At the DD-r2SCANH level, K2MgSiS4 (space group I-42m) shows a calculated electronic band gap of 5.96 eV.
According to PBEsol, SbB3P2As2 (space group P3m1) (fixed AlB3P2As2 cell) has a lowest zone-center optical phonon frequency (negative if imaginary) of -52.09 1/cm.
According to SevenNet-0 (machine-learned potential), Fe2Ni2In (space group R-3m) has a GH of 20.55 GPa, a VRH-averaged elastic modulus E of 58.77 GPa, a C11 of 212.0 GPa, a C12 of 134.8 GPa, a C13 of 117.5 GPa and a C33 of 143.0 GPa.
At the PBEsol level, CsRbTeF6 (space group P3) (+1% biaxial strain in (0001), no Poisson relaxation) shows a strain energy per atom of 0.609 meV atom⁻¹ and a mean in-plane stress σ∥ (positive = tensile) of 0.513 GPa.
According to AM05, Ag3PSe4 (space group P-43m) has a DOS within ~0.2 eV of EF of 0.180 states/eV per atom, a GH of 9.59 GPa, a VRH-averaged elastic modulus E of 27.11 GPa, a C11 of 60.01 GPa, a C12 of 48.22 GPa and a C44 of 13.29 GPa.
According to optPBE-vdW, Zn6HfO8 (space group Fm-3m) has a C44 of 66.21 GPa, a Poisson's ratio (Voigt–Reuss–Hill average) of 0.336, a vL (polycrystal) of 5.369 km/s, a transverse wave speed cT in a polycrystalline solid of 2.670 km/s and a Debye temperature (elastic) of 398.3 K.
At the r²SCAN level, RuW2N3 (space group R32) shows a DOS within ~0.4 eV of EF of 0.493 states/eV per atom.
At the WC level, SrAu2Sn2 (space group I4/mmm) shows an atomic volume of 25.0 A^3/atom.